PBEsol+U run on chromium sulfide bromide, two-dimensional structure finished: largest spin moment on one atom = 3.041 μB
EAM (force field) run on AlCu (Pmmn), (010) biaxial strain, ε∥ = +3.6%, ε⊥ = 0 (remark: doubtful: it relaxed to a cell whose proportions differ from the given one's by over 8%) finished: lowest optical phonon at the zone centre (negative if imaginary) = 93.28 cm⁻¹
GGA-PBE run on ordered Sr0.5Ca0.5Hf0.5Ti0.5O3 (F-43m) finished: volume = 13.0 Å³/atom
r2SCAN+rVV10 run on YIn2Ga9N12 (P1), (010) biaxial strain, ε∥ = +3%, ε⊥ = 0 finished: calculated band gap = 1.14 eV
GGA-PBEsol run on Ta4Co6RuCu (Cm) finished: density = 13.51 g/cm³, mean distance to the nearest neighbour = 2.464 Å, lattice constant a = 8.351 Å, lattice constant b = 4.762 Å, lattice constant c = 7.681 Å, β of the conventional cell = 91.04 °
MACE-MPA-0 (machine-learned potential) run on PdMg2Zn (P4/mmm) finished: lowest optical phonon at the zone centre (negative if imaginary) = 40.52 cm⁻¹
MACE-MPA-0 (machine-learned potential) run on BaAl2HfO6 (P4/mmm) (remark: without LO-TO splitting) finished: top optical phonon = 842 cm-1
r²SCAN run on TiV2NbSi8 (Pmm2) finished: density = 4.711 g/cm³, mean distance to the nearest neighbour = 2.475 Å, lattice constant a = 3.462 Å, lattice constant b = 3.556 Å, lattice constant c = 13.38 Å, mean distance from the V site to its 10 nearest neighbours = 2.589 Å
LDA run on Ta2Nb2C3Si (R3m), -0.75% [0001] uniaxial strain finished: density of states within about 0.2 eV of the Fermi level = 0.534 states/eV per atom, energy relative to the unstrained cell = 0.611 meV/atom, uniaxial stress, positive in tension = -2.077 GPa
PET-MAD-S 1.6 (machine-learned potential) run on aluminum phosphide (F-43m), at the lattice parameters of AlAs finished: longitudinal speed of sound in a polycrystal = 7.264 km/s, transverse speed of sound in a polycrystal = 4.554 km/s, elastic Debye temperature = 525.6 K; vs experiment: unstrained AlP (F-43m): Debye temperature = 687 K (300 K)
GGA-PBEsol run on Zr2TiN3 (P-3m1), (0001)-plane biaxial strain: -0.5% finished: volume = 10.9 Å³/atom
PBE0@PBE run on alpha-quartz silica finished: calculated band gap = 8.31 eV; vs experiment: band gap = 9.0 eV (quartz, approximate)
LAK run on HfAlC2 (R-3m) finished: volume = 11.3 Å³/atom
PET-OMat-S (machine-learned potential) run on chromite (FeCr2O4), -2% [110] uniaxial strain finished: energy relative to the unstrained cell = 2.618 meV/atom, uniaxial stress, positive in tension = -3.439 GPa
GGA-PBEsol run on In2AlAs3 (P3m1) finished: density = 5.054 g/cm³, mean distance to the nearest neighbour = 2.542 Å, lattice constant a = 4.208 Å, lattice constant c = 10.31 Å, mean distance from the As site to its 4 nearest neighbours = 2.579 Å
PET-MAD-S 1.6 (machine-learned potential) run on ZrTiGeSi3 (C2) finished: energy of formation = -0.47 eV/atom
optB88-vdW run on NbZrGe2O8 (P-4m2) (remark: doubtful) finished: density of states within about 0.4 eV of the Fermi level = 0.172 states/eV per atom
SevenNet-0 (machine-learned potential) run on MgAlCH (P4/mmm) (remark: doubtful: it relaxed to a cell whose proportions differ from the given one's by over 8%) finished: elastic constant C44 = 56.04 GPa
GGA-PBE run on ordered In0.5Al0.5N (P-6m2) finished: hole mass (harmonic mean over directions) = 0.581 m_e
SevenNet-l3i5 (machine-learned potential) run on Al2ScLuO6 (P3m1) finished: volume = 11.9 Å³/atom
r²SCAN run on ZrGeSi2O8 (P3), under 8 GPa (remark: doubtful) finished: hole mass (harmonic mean over directions) = 3.435 m_e
PBE+D3(BJ) run on W3ReS8 (Pmm2), -2.4% [001] uniaxial strain finished: lattice constant a = 3.162 Å, lattice constant b = 12.14 Å, lattice constant c = 5.327 Å, density = 8.071 g/cm³, mean distance to the nearest neighbour = 2.388 Å, shortest distance from S to its first shell of neighbours = 2.365 Å
PET-OMat-S (machine-learned potential) run on SrFeNO2 (P4/mmm) finished: elastic constant C44 = 40.64 GPa
GGA-PBE run on ordered K0.5Rb1.5NiO2 (Amm2), (001)-plane biaxial strain: -2.4% finished: calculated band gap = 0.95 eV